Simulation summary

When Ta2Ru5As (space group Pbam) is calculated with SCAN+rVV10 (remark: doubtful: it includes the strain energy of another functional's geometry), the formation enthalpy is -0.44 eV per atom.
When La4Cu4As3P (space group No. 44) is calculated with PET-OMat-S (machine-learned potential), the formation enthalpy is -0.96 eV per atom.
We ran hybrid DFT (HSE06) on Mg2CdZnTe4 (space group No. 160) and found that its formation enthalpy is -0.81 eV per atom.
We ran DFT (r2SCAN) on Zn3CdSe4 (space group No. 38) and found that its formation enthalpy is -0.76 eV per atom.
We ran PET-MAD-S 1.6 (machine-learned potential) on Sc3AsSe (space group P21/m) and found that its formation enthalpy is -1.34 eV per atom.
When In4GaBAs6 (space group Pm) is calculated with DFT (PBEsol), the formation enthalpy is -0.04 eV per atom.
We ran DFT (r2SCAN) on TiTa2Ru5Al2 (space group P4/mmm) and found that its formation enthalpy is -0.71 eV per atom.
We ran rVV10 on a freestanding sheet of TiSnPtSe6 (space group No. 149) (1-layer-thick film) and found that its formation enthalpy is -0.41 eV per atom.
We ran SOGGA on NbRhNi2 (space group No. 59) (remark: doubtful: it includes the strain energy of another functional's geometry) and found that its formation enthalpy is -0.40 eV per atom.
We ran DFT-LDA on CoSe2 (cobalt diselenide) (space group No. 12) (remark: doubtful: it includes the strain energy of another functional's geometry) and found that its formation enthalpy is -0.42 eV per atom. In the lab, CoSe2 (Pa-3) shows a formation enthalpy of -92.5 kJ/mol (298.15 K, from cell measurements at 343 to 431 K, electrochemical cell).
We ran PET-OMat-S (machine-learned potential) on La2PdCuGe2 (space group No. 187) and found that its formation enthalpy is -0.80 eV per atom.
When In5P3Sb2 (space group No. 44) is calculated with DFT (PBEsol), the formation enthalpy is -0.12 eV per atom.
When Li2TlMnBr6 (space group No. 2) is calculated with DFT (PBEsol), the formation enthalpy is -1.15 eV per atom.
When PdSiGe2P2 (space group No. 1) is calculated with WC (remark: doubtful: it includes the strain energy of another functional's geometry), the formation enthalpy is -0.24 eV per atom.
We ran hybrid DFT (HSE06) on Sr2SnPbH12 (space group No. 148) (remark: doubtful: it includes the strain energy of another functional's geometry) and found that its formation enthalpy is 0.10 eV per atom.
We ran DFT (PBEsol) on TaRu6Ga5 (space group No. 65) and found that its formation enthalpy is -0.42 eV per atom.